[r2SCAN] rhombohedral holmium oxyfluoride: me* (∥ ab) = 0.90 m_e
[r2SCAN] Mg6Zn5Ga [Cmmm]: calculated band gap = 0.00 eV
[r2SCAN+rVV10] C14H13N3O4S [P-1]: 2p orbital population per N atom (occupied states) = 3.0, centroid of the occupied N 2p PDOS (E_VBM = 0) = -5.77 eV, 3p orbital population per S atom (occupied states) = 1.5, centroid of the occupied S 3p PDOS (E_VBM = 0) = -7.35 eV
[r2SCAN] BaPaNbO6 (barium protactinium niobium oxide) [P-31c]: ⟨V_Bader⟩(Ba) = 26.4 Å³, ⟨V_Bader⟩(Pa) = 16.4 Å³, ⟨V_Bader⟩(Nb) = 9.1 Å³, ⟨V_Bader⟩(O) = 17.1 Å³
[r2SCAN] SrGaSn [P63/mmc]: Fermi-level DOS projected onto Sr 4d orbitals (per eV per Sr atom) = 0.19, Fermi-level DOS projected onto Ga 4s orbitals (per eV per Ga atom) = 0.059, Fermi-level DOS projected onto Ga 4p orbitals (per eV per Ga atom) = 0.11, Fermi-level DOS projected onto Sn 5s orbitals (per eV per Sn atom) = 0.011, Fermi-level DOS projected onto Sn 5p orbitals (per eV per Sn atom) = 0.11
[r2SCAN+rVV10] KInZrCl6 (potassium indium zirconium chloride) [P-31c]: minimum Zr–Cl interatomic distance = 2.48 Å, minimum K–Cl interatomic distance = 3.10 Å, minimum In–Cl interatomic distance = 3.13 Å
[r2SCAN] SrCu2Al9 intermetallic [I4_1/amd]: imaginary part of the dielectric constant due to interband transitions at 3 eV = 14, imaginary part of the dielectric constant due to interband transitions at 5 eV = 4.3
[r2SCAN] magnesium metasilicate [Pna2_1]: electron effective mass m* = 0.44 m_e
[r2SCAN] Fe2Rh3Al intermetallic [Cmmm]: mean imaginary dielectric constant ε₂ due to interband transitions at wavelengths of 800 to 2500 nm = 24
[r2SCAN+rVV10] RbTbSe2 (rubidium terbium selenide) [R-3m]: Vzz at the Rb nucleus = -5.43 ×10²¹ V/m², EFG asymmetry (Rb) = 0.00, Rb quadrupolar coupling magnitude = 17.5 MHz, position of the highest-frequency peak in the rubidium NQR spectrum = 8.76 MHz, Vzz at the Se nucleus = -0.136 ×10²¹ V/m², EFG asymmetry (Se) = 0.00
[HSE06] Na2LiAg3Cl6 [C2/m]: calculated band gap = 4.08 eV
[r2SCAN+rVV10] KLiHfCl6 (potassium lithium hafnium chloride) [P-31c]: formation enthalpy = -2.23 eV per atom
[r2SCAN] Mg3In5Ga3 intermetallic [P-62m]: ⟨V_Bader⟩(Mg) = 8.2 Å³, ⟨V_Bader⟩(In) = 30.5 Å³, ⟨V_Bader⟩(Ga) = 25.3 Å³
[r2SCAN+rVV10] Tl3USb2Se6 [C2/m]: total magnetic moment per atom = 0.00 Bohr magnetons per atom
[r2SCAN+U] Cs2Li3FeO4 (cesium lithium iron oxide) [Ibam]: E above hull = 0.0 meV/atom, density = 4.50 g/cm3
[r2SCAN] Pd2SnBi intermetallic [Pmmn]: formation enthalpy = -0.39 eV per atom
[r2SCAN] La3MnAl3Si2 (lanthanum manganese aluminum silicide) [P-62m]: total magnetic moment per atom = 0.00 Bohr magnetons per atom
[r2SCAN] CsAtF2 [R-3m]: minimum At–F interatomic distance = 2.19 Å, minimum Cs–F interatomic distance = 3.03 Å
[HSE06] C30H16N4 [P-1]: calculated Eg^dir = 1.09 eV, calculated band gap with SOC = 1.05 eV
[r2SCAN] CaZnF5 (calcium zinc fluoride) [C2/c]: magnetic moment on the zinc atom = 0.31 μ_B
[r2SCAN] calcite LuBO3 [R-3c]: electron effective mass m* = 0.48 m_e
[r2SCAN] Hf5Ru6Sb (hafnium ruthenium antimonide) [Immm]: unscreened plasma frequency = 2.84 eV, root-mean-square Fermi velocity = 3.49 ×10⁵ m/s, electrical resistivity times electron MFP = 23.4 ×10⁻¹⁶ Ω m², minimum unscreened plasma frequency = 2.23 eV, largest principal plasma frequency = 3.27 eV, ρλ along the most favorable axis = 17.4 ×10⁻¹⁶ Ω m²
[r2SCAN+U] CaBiFe2O6 (calcium bismuth iron oxide) [I4mm]: formation enthalpy = -1.81 eV per atom
[r2SCAN+U] MnZrO3 (manganese zirconium oxide) [R3c]: elastic stiffness C11 = 294 GPa, elastic stiffness C12 = 145 GPa, elastic stiffness C13 = 121 GPa, elastic stiffness C33 = 237 GPa, elastic stiffness C44 = 77.7 GPa, elastic stiffness C14 = 0.4 GPa